Computed values

According to PBEsol on r²SCAN geometries, Cl on O's site (2.4 Å into the amorphous HfO2 from the electrode's outer plane; nearest its centre are Cl at 0.0 Å, Hf at 2.4 Å and Hf at 2.5 Å) in a stack of pair of (001) TiN electrodes separated by amorphous HfO2 and amorphous SiO2 (stack enriched in O by 1.7 atoms/nm²) (remark: atoms' shifts narrowly missed their lab check; one small model of the interface; the stack has a lower, rebuilt form; includes a wider rearrangement of the stack) has an initial-state contribution to the defect-induced Hf 4f binding-energy shift of an atom 2.4 Å from the defect's center of 0.10 eV, an initial-state contribution to the defect-induced Hf 4f binding-energy shift of an atom 2.5 Å from the defect's center of 0.23 eV, an initial-state contribution to the defect-induced O 1s binding-energy shift of an atom 2.6 Å from the defect's center of -0.15 eV, an initial-state contribution to the defect-induced Ti 2p binding-energy shift of an atom 2.7 Å from the defect's center of -0.29 eV, an initial-state contribution to the defect-induced O 1s binding-energy shift of an atom 2.7 Å from the defect's center of 0.12 eV and an initial-state contribution to the defect-induced N 1s binding-energy shift of an atom 2.9 Å from the defect's center of 0.05 eV.